Calculated properties

At the r2SCAN level, the (100) surface of CaBi2F8 [I4/mmm] (8.4 Å film) shows an ionization energy of 8.58 eV. According to r2SCAN, a (110) slab of Ca2Nb2O7 (calcium pyroniobate) [C2/m, #12] (16.4 Å film) has a calculated E_g^dir of 4.248 eV.